crystal  space group  method  result
CrNiP  P-62m, no. 189  r2SCAN meta-GGA  Cr local moment 2.88 μB
K4Ce3ZrS8  R-3m, no. 166  r²SCAN+rVV10  Ce local moment 1.03 μB; Zr local moment 0.38 μB
Ta2VFe  P4/mmm, no. 123  r2SCAN meta-GGA  Ta local moment -0.16 μB; V local moment -0.66 μB; Fe local moment 1.46 μB
CuMn2F9  C2/m  r²SCAN+U  Cu local moment -0.83 μB; Mn local moment 2.92 μB